Relaxed structures from a DFT study of In on Ga's site at the Ga core of the perfect 60° dislocation in GaP (F-43m)

They can include metastable forms and reference structures, such as a clean host or a free molecule. Learned potentials proposed many of the starting structures, and made any amorphous part.

The defect in the dipole's cell (Ga287InP288, charge -1, net moment 1 μB), relaxed in r2SCAN:
576
Lattice="18.2202 -18.9769 -0.8794 21.7806 18.9769 0.4988 0 0 15.4207" pbc="T T T"
P 23.831 -0.405 -0.228
P 22.095 -3.566 -0.007
Ga 17.612 -2.769 -0.014
Ga 24.304 -2.752 -0.008
P 20.061 -6.725 0.145
Ga 22.278 -5.934 0.125
P 15.464 -3.608 0.069
P 29.264 -3.324 0.066
P 19.857 -16.208 0.189
Ga 15.499 -15.423 0.242
Ga 22.145 -15.411 0.19
P 22.3 -13.038 0.218
Ga 17.862 -12.253 0.244
Ga 24.573 -12.276 0.236
P 17.902 -9.891 0.246
P 24.623 -9.879 0.215
Ga 20.117 -9.091 0.204
P 26.885 -6.641 0.192
Ga 15.632 -5.956 0.203
Ga 29.156 -5.764 0.236
P 15.648 -13.063 0.302
Ga 26.879 -9.066 0.254
P 10.661 -0.659 0.268
Ga 13.523 -9.123 0.36
P 13.468 -6.794 0.362
Ga 11.184 -2.929 0.387
Ga 31.678 -2.637 0.435
P 11.328 -9.898 0.483
Ga 9.107 -6.134 0.59
P 38.91 -0.42 0.626
Ga 34.579 0.413 0.64
P 6.884 -6.784 0.696
P 9.096 -3.845 0.709
P 32.28 -0.317 0.66
Ga 4.987 -2.747 0.844
P 35.061 2.752 0.799
Ga 33.117 6.765 0.924
P 5.527 -0.428 1.036
Ga 7.874 0.299 1.046
Ga 1.184 0.423 1.006
Ga 30.903 3.812 0.968
P 30.894 6.11 1.028
P 8.491 2.632 1.108
Ga 28.666 9.879 1.129
P 28.736 3.058 1.164
Ga 10.911 3.319 1.232
P 10.881 5.776 1.213
Ga 26.491 6.82 1.221
P 13.136 9.082 1.234
P 26.456 9.143 1.23
P 24.332 5.955 1.318
Ga 13.127 6.658 1.285
P 19.875 9.077 1.334
Ga 15.392 9.874 1.304
Ga 22.091 9.886 1.312
P 22.15 12.248 1.337
P 15.459 12.264 1.306
Ga 17.73 13.033 1.349
Ga 24.364 13.071 1.301
P 15.62 2.726 1.413
Ga 17.836 3.541 1.443
Ga 24.461 3.603 1.378
P 17.694 5.912 1.363
Ga 19.912 6.711 1.362
P 17.934 15.4 1.404
P 24.539 15.426 1.376
Ga 20.216 16.214 1.416
P 13.86 -0.513 1.497
P 22.31 2.754 1.461
Ga 16.008 0.368 1.595
P 20.517 -0.421 1.681
P 27.109 -0.224 1.68
Ga 22.686 0.406 1.666
P 18.749 -3.574 1.936
Ga 20.935 -2.769 1.901
Ga 29.079 0.888 1.877
P 25.457 -3.543 1.974
Ga 14.343 -2.812 1.978
Ga 18.785 -15.408 2.124
Ga 21.189 -12.25 2.146
P 21.235 -9.881 2.134
Ga 23.474 -9.1 2.132
P 16.741 -6.745 2.131
P 23.431 -6.725 2.07
Ga 18.93 -5.934 2.066
Ga 25.663 -5.91 2.094
In 27.863 -2.653 2.06
P 16.542 -16.233 2.157
P 18.949 -13.045 2.165
Ga 14.591 -12.248 2.244
P 27.999 -9.913 2.2
Ga 16.804 -9.098 2.179
P 30.274 -6.615 2.213
P 14.61 -9.907 2.273
Ga 12.37 -6.034 2.306
Ga 32.566 -5.886 2.348
P 12.254 -3.714 2.292
Ga 10.225 -9.162 2.434
P 32.734 -3.502 2.393
P 10.201 -6.857 2.491
Ga 35.078 -2.755 2.456
Ga 5.845 -5.968 2.648
P 35.597 -0.421 2.56
Ga 37.875 0.4 2.561
Ga 31.35 0.66 2.626
P 5.934 -3.63 2.746
Ga 8.145 -2.972 2.676
Ga 34.087 3.627 2.749
P 34.169 5.96 2.83
P 2.217 -0.396 2.928
P 31.888 2.942 2.861
P 8.764 -0.705 2.999
Ga 4.507 0.413 2.961
P 5.014 2.753 2.995
Ga 7.366 3.476 3.03
Ga 29.797 6.834 2.981
P 29.772 9.144 3.035
Ga 27.649 3.781 3.114
P 7.467 5.875 3.05
P 27.595 6.093 3.137
Ga 9.751 6.63 3.12
Ga 12.013 9.928 3.141
P 12.171 2.611 3.197
P 14.303 5.885 3.234
Ga 23.227 6.739 3.249
P 16.521 9.076 3.24
P 23.184 9.095 3.233
Ga 25.376 9.919 3.171
P 25.412 12.259 3.214
Ga 12.616 0.239 3.314
P 25.561 2.827 3.321
Ga 14.407 3.494 3.301
P 21.035 5.922 3.295
Ga 16.542 6.694 3.277
Ga 18.762 9.866 3.261
P 18.83 12.236 3.275
Ga 21.07 13.043 3.273
P 21.271 15.406 3.334
Ga 23.515 16.243 3.318
P 18.998 2.748 3.395
Ga 21.187 3.56 3.374
P 17.187 -0.428 3.57
P 23.835 -0.407 3.637
Ga 19.361 0.393 3.571
Ga 25.964 0.502 3.593
Ga 17.612 -2.769 3.842
P 15.464 -3.609 3.925
P 22.093 -3.566 3.868
Ga 24.301 -2.753 3.874
P 19.857 -16.208 4.044
Ga 22.144 -15.411 4.045
P 20.061 -6.725 4.002
P 26.885 -6.643 4.046
Ga 22.278 -5.934 3.983
Ga 15.499 -15.423 4.098
P 22.3 -13.038 4.073
Ga 17.862 -12.253 4.1
Ga 24.573 -12.276 4.092
P 17.902 -9.891 4.102
P 24.622 -9.88 4.07
Ga 20.117 -9.091 4.06
Ga 26.878 -9.067 4.109
Ga 15.631 -5.957 4.059
Ga 29.159 -5.778 4.135
P 29.266 -3.336 4.145
P 10.661 -0.659 4.123
P 15.648 -13.063 4.158
Ga 13.521 -9.126 4.215
P 13.466 -6.797 4.217
Ga 11.184 -2.929 4.242
P 11.326 -9.904 4.339
Ga 31.682 -2.638 4.338
Ga 9.107 -6.134 4.445
P 38.91 -0.42 4.48
P 32.279 -0.315 4.52
Ga 34.579 0.413 4.497
P 6.884 -6.784 4.551
P 9.096 -3.845 4.564
Ga 4.987 -2.747 4.699
P 35.061 2.752 4.656
Ga 30.893 3.796 4.822
Ga 33.112 6.759 4.78
P 5.527 -0.428 4.891
Ga 7.873 0.298 4.901
Ga 1.184 0.423 4.861
P 30.889 6.097 4.883
P 8.49 2.632 4.963
P 28.73 3.018 5.022
Ga 28.666 9.879 4.985
Ga 10.911 3.319 5.087
P 10.881 5.776 5.068
Ga 13.126 6.658 5.139
Ga 26.491 6.82 5.078
P 13.135 9.082 5.09
P 26.456 9.143 5.085
Ga 24.46 3.608 5.242
P 17.693 5.912 5.218
P 24.33 5.958 5.177
Ga 19.911 6.711 5.217
P 19.875 9.078 5.189
Ga 15.392 9.873 5.159
Ga 22.091 9.886 5.167
P 22.149 12.248 5.192
P 15.459 12.264 5.161
Ga 17.73 13.034 5.205
Ga 24.364 13.071 5.156
P 24.539 15.426 5.231
P 15.62 2.726 5.269
P 22.31 2.755 5.318
Ga 17.835 3.541 5.299
P 17.932 15.401 5.26
Ga 20.215 16.214 5.27
P 13.859 -0.514 5.352
P 20.516 -0.421 5.538
P 27.16 -0.344 5.549
Ga 16.008 0.367 5.451
Ga 22.685 0.406 5.525
P 18.745 -3.575 5.795
P 25.577 -3.509 5.831
Ga 14.343 -2.813 5.833
Ga 20.928 -2.769 5.764
Ga 29.087 0.846 5.755
P 23.447 -6.706 5.925
Ga 18.93 -5.935 5.922
Ga 27.842 -2.649 5.917
P 16.543 -16.232 6.012
Ga 18.787 -15.406 5.98
P 18.952 -13.042 6.02
Ga 21.192 -12.245 6.001
P 21.242 -9.874 5.989
Ga 16.803 -9.098 6.034
Ga 23.483 -9.087 5.987
P 16.74 -6.745 5.987
Ga 25.685 -5.89 5.95
Ga 14.59 -12.248 6.099
P 14.609 -9.907 6.128
P 27.999 -9.916 6.056
P 30.282 -6.636 6.086
P 12.253 -3.715 6.148
Ga 12.37 -6.035 6.161
Ga 32.571 -5.893 6.208
Ga 10.224 -9.164 6.289
P 10.2 -6.858 6.346
P 32.753 -3.509 6.266
Ga 35.089 -2.756 6.319
P 35.601 -0.421 6.415
Ga 37.877 0.401 6.416
Ga 5.845 -5.968 6.503
Ga 8.145 -2.972 6.531
Ga 31.361 0.666 6.491
P 5.934 -3.63 6.601
Ga 34.087 3.629 6.605
P 31.887 2.946 6.719
P 34.169 5.961 6.686
P 2.217 -0.396 6.783
Ga 4.507 0.413 6.816
Ga 29.796 6.83 6.836
P 8.764 -0.705 6.854
P 5.014 2.753 6.85
Ga 7.365 3.475 6.885
P 7.466 5.873 6.906
P 29.771 9.14 6.889
Ga 27.653 3.772 6.966
P 27.595 6.085 6.989
Ga 9.751 6.629 6.976
Ga 12.015 9.915 7.005
Ga 25.376 9.92 7.027
P 12.17 2.611 7.052
P 14.303 5.885 7.089
Ga 16.542 6.693 7.132
Ga 23.226 6.741 7.107
P 16.522 9.076 7.095
P 23.183 9.096 7.089
Ga 18.762 9.866 7.116
P 18.83 12.236 7.13
P 25.413 12.259 7.069
Ga 21.07 13.044 7.128
Ga 12.615 0.239 7.169
P 25.573 2.8 7.165
Ga 14.406 3.494 7.156
Ga 21.186 3.559 7.23
P 21.035 5.922 7.15
P 21.27 15.406 7.189
Ga 23.516 16.243 7.172
P 18.997 2.748 7.251
P 17.186 -0.428 7.425
Ga 19.36 0.393 7.427
Ga 25.986 0.466 7.434
P 23.842 -0.411 7.488
P 22.118 -3.564 7.713
Ga 17.61 -2.769 7.7
Ga 24.336 -2.752 7.717
Ga 22.282 -5.931 7.837
P 15.462 -3.609 7.781
P 19.858 -16.207 7.9
Ga 22.145 -15.411 7.9
P 22.3 -13.037 7.928
Ga 24.573 -12.276 7.947
P 24.623 -9.878 7.925
Ga 20.119 -9.089 7.915
P 20.065 -6.723 7.856
P 26.882 -6.646 7.902
Ga 15.631 -5.957 7.914
P 29.179 -3.293 7.901
Ga 15.5 -15.422 7.953
P 15.649 -13.062 8.013
Ga 17.863 -12.251 7.955
P 17.904 -9.89 7.956
Ga 26.878 -9.069 7.964
Ga 29.139 -5.753 7.97
P 10.66 -0.66 7.979
Ga 13.521 -9.126 8.071
P 13.466 -6.797 8.072
Ga 11.183 -2.93 8.096
P 11.325 -9.903 8.194
Ga 31.648 -2.629 8.172
Ga 9.106 -6.135 8.3
P 38.911 -0.419 8.336
P 6.883 -6.785 8.406
P 9.095 -3.846 8.419
P 32.285 -0.317 8.376
Ga 34.584 0.412 8.352
P 35.062 2.752 8.511
Ga 4.987 -2.747 8.553
Ga 33.112 6.759 8.635
P 5.527 -0.428 8.746
Ga 1.185 0.424 8.716
Ga 30.891 3.798 8.68
P 30.888 6.099 8.739
Ga 7.874 0.298 8.756
P 8.49 2.632 8.818
Ga 28.666 9.877 8.839
P 28.729 3.02 8.88
Ga 10.91 3.318 8.942
P 10.881 5.774 8.924
Ga 26.491 6.817 8.93
P 13.138 9.075 8.95
P 26.456 9.14 8.939
P 24.333 5.947 9.027
Ga 13.127 6.653 8.997
P 19.875 9.077 9.043
Ga 15.394 9.871 9.016
Ga 22.09 9.888 9.022
P 22.15 12.249 9.047
P 15.462 12.261 9.02
Ga 24.364 13.072 9.011
P 15.619 2.725 9.123
Ga 24.468 3.592 9.087
P 17.693 5.912 9.073
Ga 19.911 6.71 9.072
Ga 17.733 13.032 9.061
P 17.939 15.399 9.119
P 24.54 15.427 9.085
Ga 20.22 16.214 9.128
P 13.858 -0.514 9.207
P 22.313 2.752 9.17
Ga 17.834 3.541 9.153
Ga 16.006 0.367 9.305
P 20.52 -0.422 9.391
P 27.157 -0.341 9.409
Ga 22.69 0.403 9.377
P 18.754 -3.573 9.646
Ga 20.942 -2.769 9.612
Ga 29.09 0.843 9.593
P 25.573 -3.509 9.689
Ga 14.34 -2.813 9.688
Ga 27.832 -2.644 9.739
Ga 18.787 -15.406 9.835
P 21.242 -9.873 9.844
Ga 23.483 -9.087 9.843
P 16.742 -6.744 9.842
P 23.447 -6.706 9.78
Ga 18.932 -5.933 9.776
Ga 25.684 -5.89 9.806
P 16.544 -16.231 9.867
P 18.952 -13.042 9.875
Ga 21.192 -12.245 9.856
P 27.999 -9.915 9.911
Ga 16.805 -9.097 9.889
P 30.273 -6.618 9.924
Ga 14.591 -12.247 9.954
P 14.61 -9.906 9.983
Ga 12.369 -6.035 10.016
P 12.251 -3.715 10.003
Ga 10.224 -9.164 10.144
Ga 32.565 -5.888 10.059
P 32.733 -3.504 10.104
P 10.2 -6.858 10.201
Ga 35.08 -2.754 10.167
P 35.602 -0.421 10.271
Ga 37.878 0.401 10.271
Ga 31.358 0.665 10.342
Ga 5.845 -5.968 10.357
Ga 8.145 -2.972 10.386
P 5.934 -3.63 10.456
Ga 34.087 3.629 10.459
P 34.169 5.961 10.541
P 2.219 -0.395 10.639
P 31.887 2.945 10.574
P 8.764 -0.706 10.709
Ga 4.508 0.413 10.671
P 5.014 2.753 10.705
Ga 7.366 3.476 10.74
Ga 29.795 6.831 10.691
P 29.771 9.142 10.744
Ga 27.651 3.775 10.82
P 7.466 5.875 10.761
P 27.594 6.088 10.844
Ga 9.751 6.629 10.831
P 12.17 2.61 10.908
P 14.305 5.881 10.945
P 23.184 9.094 10.941
Ga 12.012 9.924 10.853
Ga 25.376 9.919 10.88
P 25.412 12.259 10.923
Ga 12.615 0.239 11.024
P 25.572 2.801 11.021
Ga 14.407 3.491 11.012
P 21.035 5.921 11.004
Ga 16.543 6.691 10.988
Ga 23.227 6.738 10.955
P 16.524 9.073 10.951
Ga 18.763 9.864 10.971
P 18.834 12.234 10.985
Ga 21.072 13.043 10.984
P 21.276 15.405 11.044
Ga 23.519 16.243 11.028
P 18.997 2.748 11.104
Ga 21.186 3.559 11.082
P 17.186 -0.428 11.278
P 23.84 -0.41 11.344
Ga 19.36 0.393 11.278
Ga 25.984 0.468 11.289
Ga 17.61 -2.769 11.549
P 15.462 -3.609 11.633
P 22.117 -3.563 11.569
Ga 24.335 -2.751 11.573
P 20.065 -6.723 11.711
Ga 22.283 -5.931 11.692
P 29.178 -3.29 11.721
P 19.858 -16.207 11.755
Ga 15.5 -15.422 11.808
Ga 22.145 -15.41 11.755
P 22.3 -13.037 11.783
Ga 17.863 -12.251 11.81
Ga 24.573 -12.275 11.802
P 17.904 -9.89 11.811
P 24.623 -9.878 11.78
Ga 20.12 -9.089 11.77
Ga 26.878 -9.068 11.82
P 26.882 -6.645 11.757
Ga 15.631 -5.956 11.768
Ga 29.139 -5.75 11.818
P 10.66 -0.66 11.835
P 15.649 -13.062 11.867
Ga 13.521 -9.125 11.925
P 13.466 -6.796 11.927
P 11.326 -9.902 12.049
Ga 11.183 -2.929 11.952
Ga 31.648 -2.628 12.021
Ga 9.106 -6.134 12.155
P 38.912 -0.419 12.191
P 32.283 -0.315 12.23
Ga 34.582 0.412 12.207
P 6.883 -6.784 12.261
P 9.095 -3.845 12.274
Ga 4.988 -2.747 12.409
P 35.062 2.752 12.365
Ga 30.892 3.801 12.534
Ga 33.112 6.76 12.49
P 5.527 -0.428 12.601
Ga 7.874 0.298 12.611
Ga 1.185 0.424 12.571
P 30.889 6.101 12.594
P 8.49 2.632 12.673
P 28.728 3.028 12.733
Ga 28.666 9.879 12.694
Ga 10.911 3.318 12.798
P 10.881 5.775 12.779
Ga 13.128 6.654 12.849
Ga 26.49 6.822 12.784
P 13.138 9.076 12.796
P 26.456 9.144 12.794
Ga 24.461 3.604 12.934
P 17.694 5.911 12.929
P 24.331 5.955 12.88
Ga 19.912 6.71 12.927
P 19.876 9.077 12.899
Ga 15.394 9.871 12.868
Ga 22.092 9.885 12.877
P 22.151 12.247 12.903
P 15.463 12.261 12.868
Ga 17.733 13.032 12.913
Ga 24.365 13.071 12.867
P 24.54 15.426 12.942
P 15.62 2.725 12.979
P 22.31 2.754 13.024
Ga 17.836 3.54 13.009
P 17.941 15.399 12.965
Ga 20.221 16.214 12.979
P 13.859 -0.513 13.062
P 20.513 -0.422 13.243
Ga 16.008 0.367 13.16
Ga 22.682 0.405 13.229
P 27.152 -0.335 13.264
Ga 29.086 0.849 13.431
P 18.745 -3.575 13.498
P 25.575 -3.507 13.546
Ga 14.343 -2.812 13.543
Ga 20.929 -2.77 13.46
P 23.447 -6.706 13.636
Ga 18.93 -5.934 13.63
Ga 27.838 -2.642 13.565
P 16.544 -16.232 13.722
Ga 18.787 -15.406 13.69
P 18.952 -13.042 13.73
Ga 21.192 -12.245 13.712
P 21.242 -9.873 13.7
Ga 16.804 -9.098 13.744
Ga 23.483 -9.087 13.698
P 16.74 -6.745 13.696
Ga 25.685 -5.889 13.661
Ga 14.591 -12.247 13.809
P 14.61 -9.906 13.838
P 27.999 -9.915 13.765
P 30.281 -6.633 13.765
Ga 12.37 -6.034 13.871
Ga 32.57 -5.891 13.909
P 12.254 -3.714 13.858
P 32.756 -3.508 13.943
Ga 10.225 -9.162 13.999
Ga 35.091 -2.756 14.015
P 10.201 -6.857 14.056
P 35.601 -0.421 14.126
Ga 37.877 0.401 14.126
Ga 5.845 -5.968 14.213
Ga 8.145 -2.972 14.242
Ga 31.352 0.666 14.194
P 5.934 -3.63 14.312
Ga 34.087 3.629 14.313
P 31.887 2.947 14.428
P 34.17 5.962 14.396
P 2.218 -0.396 14.494
Ga 4.507 0.413 14.526
Ga 29.796 6.834 14.546
P 8.764 -0.705 14.565
P 5.014 2.753 14.56
Ga 7.365 3.476 14.595
P 7.466 5.874 14.616
P 29.772 9.144 14.599
Ga 27.65 3.785 14.671
P 27.594 6.096 14.698
Ga 9.751 6.629 14.686
Ga 12.015 9.918 14.701
Ga 25.376 9.919 14.737
P 12.171 2.611 14.763
P 14.303 5.884 14.8
Ga 16.543 6.693 14.843
Ga 23.227 6.738 14.813
P 16.522 9.075 14.806
P 23.184 9.094 14.798
Ga 18.762 9.866 14.826
P 18.831 12.236 14.84
P 25.413 12.259 14.779
Ga 21.07 13.043 14.839
Ga 12.616 0.239 14.88
P 25.563 2.827 14.868
Ga 14.407 3.493 14.867
Ga 21.187 3.559 14.938
P 21.036 5.922 14.86
P 21.271 15.406 14.899
Ga 23.516 16.243 14.883
P 18.998 2.748 14.96
P 17.187 -0.428 15.135
Ga 19.361 0.393 15.135
Ga 25.961 0.505 15.123
